DFT results

monoclinic Al6N3P2As in Pm, #6, Vac_Al[0] defect (site 6 of 6), 24-atom cell, from the pure elements; DFT-LDA (remark: doubtful: it includes the strain energy of another functional's geometry); E_f: 3.00 eV
tetragonal CoSn2 in I4/mcm, #140, Ti_Co defect, 1 in 8; DFT-LDA; density of states within about 0.4 eV of the Fermi energy: 0.647 states/eV per atom
Ca3SnSe4, (110)-oriented film, about 12 Å thick ({100} on the underlying cubic axes), with Mg for the outermost Ca; DFT (PBEsol); electron affinity (EA): 3.82 eV
monoclinic ordered Sc0.5Al0.5N in P2/m, #10, Vac_Al[0] defect (site 1 of 2), 48-atom cell; r2SCAN meta-GGA; average outward movement of the atoms coordinating the defect site: 0.189 Å; largest displacement of a host atom: 0.238 Å
orthorhombic Pd3CoPtNi7 in Pmm2, #25; DFT (PBEsol); total magnetic moment per atom: 0.66 μB/atom
monoclinic Mg2La3In4 in C2/m, #12, Vac_Mg[0] defect, 36-atom cell; HSEsol; density of states within about 0.4 eV of the Fermi energy: 0.509 states/eV per atom
trigonal TiCoGe in P31m, #157, Mg_Co defect, 1 in 9; DFT (PBEsol); density of states within about 0.4 eV of the Fermi energy: 0.700 states/eV per atom; degree of spin polarisation around E_F: 0.52 %; net spin magnetization integrated over the cell: 3.468 Bohr magnetons; largest local spin magnetic moment μ_spin: 0.554 Bohr magnetons
triclinic Rh9BiP5 in P1, #1, middle pair; HISS (remark: doubtful: it includes the strain energy of another functional's geometry); E(pair) − E(isolated defects): 0.467 eV
trigonal Y2Pd6P3 in P31m, #157, Ta_Y defect, 1 in 6; r2SCAN meta-GGA; density of states within about 0.4 eV of the Fermi energy: 0.437 states/eV per atom
tetragonal Pt5InBi in P4/mmm, #123, Sn_Bi defect, 1 in 4; HSE06 hybrid DFT; substitution energy E_sub: -0.98 eV
Sr2Pd4Ge3Si in P-4m2, neutral Ge-on-Pd antisite (site 2 of 3), 30-atom cell, from the pure elements; SOGGA (remark: doubtful: it includes the strain energy of another functional's geometry); E_f: 0.43 eV
Ti2TaFe in P4/mmm, neutral Ti-on-Ta antisite, 32-atom cell; HSE06 hybrid DFT; density of states within about 0.4 eV of the Fermi energy: 0.561 states/eV per atom
Zr4N in Pm-3m, neutral N vacancy, 40-atom cell, N-rich; vdW-DF3-opt2; E_f: 4.28 eV
cubic VFe4Au in F-43m, #216, Va_Fe[0] defect, 24-atom cell, from the pure elements; MACE-MPA-0 (machine-learned potential); E_f: 1.31 eV
ScIrAl2 in Cmcm, (001) surface, 3.5 Å film; TM; WF: 3.62 eV
monoclinic BeMg2SeS2 in Cm, #8; r2SCAN meta-GGA; heat of formation: -1.36 eV atom⁻¹